Simulation summary

[LDA] Al3CoTa2 (space group R-3m, No. 166), at 5 GPa: calculated E_g = 0.00 eV
[HSE] CoHf2V3 (space group R-3m, No. 166), +2% uniaxial strain along [11-20], other dimensions held: calculated E_g = 0.00 eV
[RS-DDH] AlPSeSi (space group P3m1, No. 156): calculated E_g = 1.50 eV
[HSE12] SrPdP (space group I41md), -1% uniaxial strain along [100]: calculated E_g = 0.00 eV
[HSE] In3Ga3P4Sb2 (space group P3m1), on the lattice of In3Ga3As4Sb2: calculated E_g = 0.00 eV
[SCAN] CaGe2In2 (space group P-3m1, No. 164): calculated E_g = 0.00 eV
[optB88-vdW] BiCs2F5O (space group I4mm, No. 107), on the lattice of Cs2VOF5: calculated E_g = 1.69 eV
[r²SCAN] As3GaIn4P2 (space group Imm2, No. 44), +3% biaxial strain in the (001) plane, other dimensions held: calculated E_g = 0.17 eV
[GW (G₀W₀@HSE06)] AlGa3P2Sb2 (space group Cmm2, No. 35), +4.5% uniaxial strain along [001]: calculated E_g = 0.95 eV
[HSE] HgMg2Te4Zn (space group Pmm2, No. 25), +1.6% biaxial strain in the (100) plane: calculated E_g = 1.63 eV
[PBEsol+DMFT] Mo2SSe2Te (space group P3m1, No. 156): calculated E_g = 0.00 eV
[PBEsol+DMFT] Mo2W (space group Fmmm, No. 69): calculated E_g = 0.00 eV
[RS-DDH] AuMgRbS2 (space group Cmme, No. 67): calculated E_g = 3.80 eV
[HSE] MgPdZn (space group Amm2, No. 38): calculated E_g = 0.00 eV
[GGA-PBEsol] GaIr2Sc (space group Fm-3m, No. 225), +1% biaxial strain in the (110) plane: calculated E_g = 0.00 eV
[optB88-vdW] 1T-PtSe2 (space group P-3m1), +0.75% shear strain between [11-20] and [0001]: calculated E_g = 0.00 eV [lab value: PtSe2 (1T, P-3m1): band gap 0.62 eV (film, bilayer, scanning tunneling spectroscopy)]
[HSE] GaScO3 (space group R3c): calculated E_g = 5.74 eV
[SCAN] GaP (gallium monophosphide) (space group P4_2/mnm, No. 136): calculated E_g = 1.41 eV [lab value: GaP (phase not stated): band gap 2.26 eV (indirect, p-type)]
[HSE] Lu3Sb2Se2Y (space group Cm, No. 8), on the lattice of YLu3Sb2Te2: calculated E_g = 0.00 eV
[HSE12] CdIr3 (space group Imm2, No. 44): calculated E_g = 0.00 eV
[HSE] Bi3SbO2S4 (space group Cm): calculated E_g = 1.98 eV
[r²SCAN] AsGa3InSb3 (space group Cm, No. 8), at 1.5 GPa: calculated E_g = 0.00 eV
[r²SCAN+rVV10] Cs2F6Pb (space group P-3m1, No. 164): calculated E_g = 4.49 eV
[HSE] GeSn2Se6 (space group C2/m): calculated E_g = 0.87 eV